TM gives tetragonal La4Ni2Zn2BC [I4/mmm, #139] a volume of 21 Å³/atom. HSE06 gives monoclinic HfZrO4 (hafnium zirconate) [P2/c, #13] a calculated smallest direct gap of 5.857 eV. PET-MAD-S 1.6+D3(BJ) (machine-learned potential) gives α-diarsenic tritelluride [C2/m, #12] (+2% biaxial strain in the (001) plane, other dimensions held) a lowest optical phonon at the zone centre (negative if imaginary) of 31.78 cm⁻¹. LDA+U predicts that hexagonal CsNdS2 [P63/mmc, #194] (at 3 GPa) has a calculated band gap of 1.6 eV. r2SCAN+D3(BJ) predicts that rhombohedral YbOCl (ytterbium oxide chloride) [R-3m, #166] (at 4 GPa) has a volume of 17 Å³/atom. PBEsol gives trigonal BGa3Al4N8 [P3m1, #156] a volume of 10 Å³/atom. TASK gives monoclinic SrMoO4 (strontium molybdate(VI)) [C2/c, #15] a calculated band gap of 3.7 eV. optB88-vdW gives tetragonal PtAuAgIn [P42/mmc, #131] an energy of formation of -0.2 eV/atom.